niobium monoxide (NbO) in Pm-3m, no. 221, isolated Ga solute atom by r2SCAN (remark: it replaces Nb) -> E_sol at the solubility limit 2.15 eV, solute relaxation volume 1.3 Å³ per solute atom
4H-silicon carbide, Cl-P pair (Cl_C–P_C) by r2SCAN (remark: at or just beyond a band edge in HSE06) -> trap level E_t − E_v (-1/-2) 2.82 eV
RbNTeO₃F₄ (010) in P-1, no. 2, top layer F, then F and O, from the bulk band edges by r2SCAN -> valence band maximum below the vacuum level 7.54 eV
silicon (Si), Ge-P pair (Ge_Si–P_Si) by HSE06 -> E_b (Fermi level at the valence band maximum, > 0 is attractive) 0.00 eV, E_b (Fermi level in the middle of the gap, > 0 is attractive) 0.00 eV, E_b (Fermi level at the conduction band minimum, > 0 is attractive) 0.00 eV, E_b (neutral pair from neutral constituents, > 0 is attractive) 0.00 eV
Ba₃(VO)₂(PO₄)₄ in P-1, no. 2, Si on the vanadium site (Si_V) by r2SCAN with HSE06 band edges -> emission bandwidth at 300 K for hole capture by a center of charge -1 0.70 eV
BaSi₂O₂N₂ in Pbcn, no. 60, N vacancy (V_N), growth conditions most conducive to defect formation by r2SCAN with HSE06 band edges -> formation energy with the Fermi level at midgap 2.22 eV
Nb6InSb in Pm-3, (100) surface, ending in Nb2Sb over Nb by r2SCAN -> electron work function 4.04 eV
hexagonal lanthanum oxide, Ge-Y pair (Ge_La–Y_La) by HSE06 -> metastable trap level E_t − E_v (+1/0) 4.12 eV, metastable trap depth E_c − E_t (+1/0) 1.18 eV
alpha-BaSn(PO₄)₂, H interstitial (Hᵢ) by r2SCAN with HSE06 band edges -> trap level E_t − E_v (+1/-1) 4.54 eV, trap depth E_c − E_t (+1/-1) 1.40 eV
Hf0.938V0.062O2 in P21/c, random alloy by r2SCAN -> formation enthalpy -3.71 eV atom⁻¹
LaCu₀.₁₂₅Al₀.₈₇₅O₃ in R-3c, no. 167, random solid solution by HSE06 -> calculated bandgap energy 2.73 eV
pekovite (SrSi₂B₂O₈), (100) slab, top layer O (out of 3 O), then 2 B, 2 O (out of 3 O), 2 O, Sr, 2 O, 2 Si, O, O, 2 Si, 2 O, Sr, 2 O and 3 O, from the bulk band edges by r2SCAN -> valence band maximum below the vacuum level 7.06 eV